{"compound": "clean Ru(0001)", "system": "surface Ru atom (bonded to 9 Ru, and to Br of the adsorbate; level with the adsorbate-free surface's top heavy atom) beside intact adsorbed HBr, surface coverage 0.99 nm⁻²", "method": "r2SCAN+rVV10", "remark": "at best metastable, as a reacted form is lower", "shortest bond length Ru-Ru [Å]": 2.60, "longest bond length Ru-Ru [Å]": 2.73, "bond length Ru-Br (to the adsorbate) [Å]": 2.63}